HSE06 + transition-state theory with r2SCAN prefactors run on H interstitial in low-density amorphous InGaZnO4 (5.24 g/cm³), 168-atom cell, configuration 8 (remark: a learned potential made the glass; the activation energy is too high, to judge by measurements) finished: log10 of the defect's diffusivity in cm²/s (charge +1, at 100 °C) = -22.4, log10 of the defect's diffusivity in cm²/s (charge +1, at 200 °C) = -18.1, log10 of the defect's diffusivity in cm²/s (charge +1, at 300 °C) = -15.3, log10 of the defect's diffusivity in cm²/s (charge +1, at 400 °C) = -13.3